Ga2HgZn3V2 (space group Fmmm); PET-OMat-S (machine-learned potential); formation energy 0.00 eV per atom
L12 CrPt3 (space group Pm-3m), Sn substituting for Pt, 1 in 24; hybrid DFT (HSE06) (remark: doubtful); net spin magnetisation per cell 26.09 Bohr magnetons
CaSc4Se5 (space group C2/m); hybrid DFT (HSE06); DOS near EF (about ±0.4 eV) 0.369 states/eV per atom
Ta3Mo5 (space group P4/mmm), neutral Mo vacancy (next to 2 Mo and 6 Ta), 32-atom cell; DFT (r2SCAN); avg. 1NN radial relaxation around the defect (+ outward, − inward) -0.042 Å; largest host-atom relaxation distance 0.052 Å
InCuAuTi (space group F-43m), (110) facet, film 4.5 angstroms in thickness; hybrid DFT (HSE06); WF 4.14 eV
Mo4S2Se3Te3 (space group P1), point defect Bi_Te (site 2 of 3), 1 out of 6; HSE06+D3(BJ); theoretical largest gap near EF 0.450 eV; theoretical energy separation between the highest filled and lowest empty states 0.000 eV
Sc4NS (space group C2/m), (010) surface, 8.4 Å film; DFT-PBEsol; WF 3.08 eV
VTiO3 (space group R32), neutral point defect Ti_V, cell size N_atoms = 40; DFT (r2SCAN) (remark: not the ground state); DOS near EF (about ±0.4 eV) 0.271 states/eV per atom; spin polarization near the Fermi level -35.32 %; net spin magnetisation per cell 13 Bohr magnetons; maximum local spin moment 1.837 Bohr magnetons
PtTeCl2, neutral Te vacancy in a sheet, 32-atom cell; SOGGA (remark: doubtful); E_vac − E_CBM 5.03 eV
RhNiSi4 (space group C2/m); optPBE-vdW; theoretical band gap 0.00 eV
SnGe (space group P-4m2); DFT (r2SCAN); DOS near EF (about ±0.4 eV) 0.097 states/eV per atom
Au4PdIr3La8 (space group R-3m), neutral point defect Pd_Au (site 1 of 2), cell size N_atoms = 32; hybrid DFT (HSE06); DOS near EF (about ±0.4 eV) 0.485 states/eV per atom
SrFe2PAs (space group I4mm), Pb substituting for As, 1 in 5; PBEsol+DMFT; maximum long-time d-shell magnetic moment in the paramagnetic phase 0.342 Bohr magnetons; largest instantaneous d-electron local moment 1.760 Bohr magnetons
W2Mo3S2Se8, Ta substituting for W (next to 6 Se) in a sheet, 25% Ta; hybrid DFT (HSE06); WF 5.65 eV
TiSe2 (space group C2/m), point defect Ta_Ti, 1 out of 12; r2SCAN+D3(BJ); cell parameter a 6.115 Å; unit-cell edge length b 3.530 Å; lattice constant c 6.566 Å; average distance from the impurity site to the 6 nearest atoms 2.567 Å; relative change in volume per atom -0.023 %
VHf3N4 (space group R-3m), point defect Nb_Hf (site 1 of 3), 5.56% Nb substitution; DFT (r2SCAN); cell parameter a 3.161 Å; lattice constant c 60.46 Å; average distance from the impurity site to the 6 nearest atoms 2.299 Å; relative change in volume per atom -0.263 %
Ta8Al (space group I4/mmm); v2-sregTM; DOS near EF (about ±0.4 eV) 0.991 states/eV per atom
La2Pt3SnSi4 (space group P-4m2), neutral Pt-on-Si antisite (site 2 of 3), 30-atom cell, from the pure elements; DFT (r2SCAN) (remark: doubtful); formation energy 1.01 eV
Al2PN (space group Cm), (010) surface, 5.2 Å film; HSE06@PBE; theoretical smallest valence-to-conduction band gap at the same k-point 2.919 eV
MoWNb2Si8 (space group Cmm2), neutral point defect Va_Si (next to 1 Mo, 1 Nb, 5 Si and 3 W), 36-atom cell, chemical potentials of the pure elements; MACE-MPA-0 (machine-learned potential); formation energy 1.97 eV
Cu5Ni (space group P-3m1); DFT-PBEsol; formation energy 0.00 eV per atom
NiAs-type AlAs (space group P63/mmc), Bi substituting for Al, 12.5% Bi; HSEsol; DOS near EF (about ±0.4 eV) 0.146 states/eV per atom
Co2ScLaGeSi (space group Imm2); DFT-PBEsol; formation energy -0.69 eV per atom
B19 RhMo, (100) facet, film 13.1 angstroms in thickness; DFT-PBEsol; specific surface energy 2.65 J m-2